Computed values

* a-InZnO (In:Zn = 5:1), H that isn't a hydroxyl's at an O vacancy holding one H (charge 0; with one electron trapped on metals): r2SCAN meta-GGA (remark: not checked against measurements; a learned potential made the glass; such forms are almost never the stable ones; most sites may ionize in a larger cell; some sites ionize in HSE06; some sites have a separate and much higher structure than the next lower charge's) isotropic ¹H hyperfine coupling (mean over 7 sites) 53 MHz, isotropic ¹H hyperfine coupling (lowest of 7 sites) 21 MHz, isotropic ¹H hyperfine coupling (highest of 7 sites) 94 MHz, scatter (1σ) of the isotropic ¹H hyperfine coupling (over 7 sites) 28 MHz
* Ga₂O₃ in the amorphous phase, H atom (neighbours Ga at 1.52 Å (which has 4 O); nearest O at 2.35 and 2.52 Å) at an O vacancy with one H 2.5 Å away (charge 0; as H on metal; the missing O was bonded to 3 Ga; the metals nearest to the vacant site are Ga at 1.8 Å, Ga at 1.8 Å, Ga at 2.5 Å, Ga at 3.1 Å and Ga at 3.4 Å): r2SCAN meta-GGA (remark: not checked against measurements; a learned potential made the glass; this form is never the stable one in HSE06) isotropic ¹H hyperfine coupling 32.3 MHz, principal ¹H hyperfine value (smallest in size) 30.1 MHz, principal ¹H hyperfine value (middle in size) 31.0 MHz, principal ¹H hyperfine value (largest in size) 35.8 MHz
* amorphous indium gallium zinc oxide with an atomic ratio of In:Ga:Zn = 1:1:4, H atom (neighbours Zn at 1.57 Å (which has 3 O), In at 1.95 Å (4 O); nearest O at 2.34 and 2.54 Å) at an O vacancy with one H 3.6 Å away (charge 0; as H on metal; the missing O was bonded to 2 In and 2 Zn; the metals nearest to the vacant site are In at 1.9 Å, In at 2.2 Å, Zn at 2.3 Å, Zn at 2.5 Å and In at 3.5 Å): LAK on r2SCAN geometries (remark: not checked against measurements; a learned potential made the glass; it may ionize in a larger cell; this form is never the stable one in HSE06) isotropic ¹H hyperfine coupling 4.6 MHz, principal ¹H hyperfine value (smallest in size) 3.2 MHz, principal ¹H hyperfine value (middle in size) 3.9 MHz, principal ¹H hyperfine value (largest in size) 6.8 MHz
* a-GaZnO (Ga:Zn = 5:1), H atom (neighbours Ga at 1.58 Å (which has 3 O), Ga at 1.77 Å (4 O); nearest O at 2.30 and 2.46 Å) at an O vacancy with two H 3.8 and 4.0 Å away (charge +1; as unbonded H and H on metal; the missing O was bonded to 3 Ga; the metals nearest to the vacant site are Ga at 1.7 Å, Ga at 2.1 Å, Ga at 2.5 Å, Ga at 3.0 Å and Ga at 3.4 Å): r2SCAN meta-GGA (remark: a learned potential made the glass; this form is never the stable one in HSE06) isotropic ¹H hyperfine coupling 5.8 MHz, principal ¹H hyperfine value (smallest in size) 3.9 MHz, principal ¹H hyperfine value (middle in size) 4.1 MHz, principal ¹H hyperfine value (largest in size) 9.5 MHz
* a-GaZnO (Ga:Zn = 2:1), H atom (neighbours Ga at 1.69 Å (which has 3 O), Ga at 1.74 Å (3 O); nearest O at 2.60 and 2.63 Å) at an O vacancy holding one H (charge 0; as H on metal; the missing O was bonded to 2 Ga and 1 Zn; nearest metals Ga at 1.8 Å, Ga at 1.8 Å, Zn at 2.2 Å, Ga at 3.0 Å and Zn at 3.1 Å): r2SCAN meta-GGA (remark: not checked against measurements; a learned potential made the glass; this form is never the stable one in HSE06) isotropic ¹H hyperfine coupling 1.7 MHz, principal ¹H hyperfine value (smallest in size) 0.7 MHz, principal ¹H hyperfine value (middle in size) 0.8 MHz, principal ¹H hyperfine value (largest in size) 3.7 MHz